First-principles data

| crystal | space group | case | functional | remark | result |
|---|---|---|---|---|---|
| an interstitial O2 molecule in amorphous In-Ga oxide (In:Ga = 1:5) | - | mean over sites beside voids | HSE06 (relaxed in HSE06) | a learned potential made the glass; not checked against measurements, and a related check on crystals missed | (0/-2) CTL below the CBM 0.92 eV; (0/-1) CTL below the CBM 1.10 eV; (-1/-2) CTL below the CBM 0.74 eV |
| trigonal Te | P3₁21, no. 152 | nickel interstitial (Niᵢ) | HSE06 | an unsure finite-size correction; a lower state may be missing; spin-orbit coupling matters here, and is left out; less sure for a partly filled d or f shell; this method missed its lab check | (+1/0) CTL below the CBM 0.11 eV |
| substitutional F at the O site in amorphous InGaZnO₄ quenched at 3 K/ps | - | originally fourfold-coordinated O site, 2.02 Å to Zn, 2.07 Å to In, 2.10 Å to Zn, 2.12 Å to In | HISS | a learned potential made the glass; not checked against measurements; one site in one model; one of its charges may have a lower form; the ion has left its site, so it's more like an interstitial near a neutral vacancy; includes a lasting rearrangement of the glass | (+1/-1) CTL below the CBM -0.52 eV |
| an O vacancy holding one H in amorphous In-W-Zn oxide (In:W:Zn = 3:1:2) | - | mean over sites | DD-PBE0 | a learned potential made the glass; not checked against measurements; single trapped electrons weren't searched, and may be lower in hybrids; at some sites another trap is over 1 eV lower | (+1/-1) CTL below the CBM 0.19 eV; (+1/-1) charge transition level below the conduction band minimum, after any downhill hop in each charge state -0.01 eV |
| self-trapped holes (a peroxide at charge +2) in amorphous In-Ga-Zn oxide (In:Ga:Zn = 2:3:1) | - | on atoms within a few Å of an O site at the VBM, initially bonded to Ga (1.86 Å), Zn (1.88 Å) and In (2.06 Å) | HSE06 | a learned potential made the glass; not checked against measurements, and a related check on crystals missed; a single hole may be bound too weakly; one site in one model; a lower form of another sort isn't counted | (+2/+1) CTL below the CBM 1.25 eV; (+2/+1) CTL above the VBM 1.37 eV |
| interstitial H in amorphous In-Sn-O with an In/Sn atomic ratio of 9/1 | - | 153-atom cell, configuration 4 | DD-PBE0 | a learned potential made the glass; not checked against measurements | position of the (+1/-1) defect level below the bottom of the conduction band (energetically most favourable site for each charge, hydride centres only at -1) -1.08 eV; CTL (+1/-1) depth from the CBM, most stable site at each charge -0.86 eV |
| interstitial O in amorphous In-Zn-O with an In/Zn atomic ratio of 2/1 | - | site hosting a peroxide (O₂²⁻) unit at defect charge 0, one O lying 2.11 and 2.23 Å from two In atoms, the other 1.97 Å from Zn and 2.20 Å from In | HSE06 (relaxed in HSE06) | a learned potential made the glass; not checked against measurements, and a related check on crystals missed; the RPA puts such levels lower in energy; one site in one model; includes a lasting rearrangement of the glass | (0/-2) CTL below the CBM 0.78 eV |
| chlorine-on-oxygen substitutional defect in amorphous indium-gallium-zinc oxide (In:Ga:Zn molar ratio of 1:1:2) | - | O site originally coordinated by two Zn (1.94, 2.00 Å), one In (2.12 Å) and one Ga (2.14 Å) | DD-PBE0 | a learned potential made the glass; not checked against measurements; one site in one model; one of its charges may have a lower form; includes a lasting rearrangement of the glass | (+1/-1) CTL below the CBM -0.47 eV |
| interstitial O in amorphous In-Ga-O with an In/Ga atomic ratio of 3/1 | - | site hosting a peroxo group at defect charge 0, one O having In neighbors at 2.11 and 2.13 Å, its partner In at 2.12 Å and Ga at 2.14 Å | DD-PBE0 | a learned potential made the glass; not checked against measurements, and a related check on crystals missed; a single hole may be bound too weakly; one site in one model; includes a lasting rearrangement of the glass | (0/-1) CTL below the CBM 0.94 eV; (-1/-2) CTL below the CBM 1.35 eV; (0/-1) CTL above the VBM 2.05 eV; (-1/-2) CTL above the VBM 1.64 eV |
| Cs_ad on free-standing ML h-BN | - | - | rev-vdW-DF2 | the electrons may not be bound; the conduction band edge is a weakly bound state; such values missed their lab check | (+1/0) CTL below the CBM 1.75 eV |
| interstitial O in amorphous Ga-Zn-O with an Ga/Zn atomic ratio of 1/1 | - | site whose relaxed q = 0 state is a peroxy group, bonds in Å: first O to Ga 1.93 and Zn 2.02, second O to Zn 1.96 and 1.96 | r2SCAN | a learned potential made the glass; not checked against measurements, and a related check on crystals missed; a single hole may be bound too weakly; one site in one model; may include the glass's own relaxation | (0/-1) CTL below the CBM 1.22 eV; (-1/-2) CTL below the CBM 1.19 eV; (0/-1) CTL above the VBM 0.68 eV; (-1/-2) CTL above the VBM 0.70 eV |